At the r2SCAN meta-GGA level, Ba4Pu3MoO12 (space group Im-3m) shows an effective density of valence states at 300 K of 1.1e+21 per cm³, a distance to the next valence band of its spin of 0.00 eV and a distance to the valence top of the other spin of 0.23 eV.
At the r2SCAN+U level, cesium hexafluorocobaltate(IV) (Cs2CoF6) (space group Fm-3m) shows an effective density of valence states at 300 K of 4.4e+20 per cm³, a distance to the next valence band of its spin of 0.00 eV and a distance to the valence top of the other spin of 0.38 eV.
According to r2SCAN+U, Fe1 Li4 O6 Te1 (space group C2) has an effective density of valence states at 300 K of 6.4e+20 per cm³, a distance to the next valence band of its spin of 2.22 eV and a distance to the valence top of the other spin of 0.96 eV.
According to r2SCAN meta-GGA, CoCr2SeS3 (space group Imm2) has an effective density of valence states at 300 K of 2.6e+19 per cm³, a distance to the next valence band of its spin of 0.00 eV and a distance to the valence top of the other spin of 0.03 eV.
According to r2SCAN+rVV10, Mn1 P2 S6 (space group R3) has an effective density of valence states at 300 K of 2.5e+20 per cm³, a distance to the next valence band of its spin of 0.16 eV and a distance to the valence top of the other spin of 0.02 eV.
According to r2SCAN meta-GGA, Ba1 O8 P2 Pu1 (space group C2/m) has an effective density of valence states at 300 K of 6.8e+20 per cm³, a distance to the next valence band of its spin of 0.17 eV and a distance to the valence top of the other spin of 0.69 eV.
According to r2SCAN+rVV10, Ce1 Na1 Se2 (space group R-3m) has an effective density of valence states at 300 K of 2.8e+21 per cm³, a distance to the next valence band of its spin of 1.53 eV and a distance to the valence top of the other spin of 1.55 eV.
According to r2SCAN+U, F6 Mg1 Mo1 Rb1 (space group Imma) has an effective density of valence states at 300 K of 2.4e+20 per cm³, a distance to the next valence band of its spin of 0.15 eV and a distance to the valence top of the other spin of 2.66 eV.